Calculated properties

Crystal	Symmetry	System	Functional	Mean atomic volume [Å³ per atom]
Ag2SeO2	P213	no spin	HSE06	17.9
CaYNiF7	Pnma, No. 62	-	r2SCAN+U	13.5
VMoAlGe3	C2, No. 5	-	r2SCAN	14.8
Rh4SnV3O16	Pmm2	-	r2SCAN	10.4